Computed values

monoclinic Rb4H4TeS3 (Cm) was studied in DFT (PBEsol), where its polycrystalline transverse sound velocity equals 1.629 km/s and its Debye temperature from elastic wave velocities equals 185.8 K.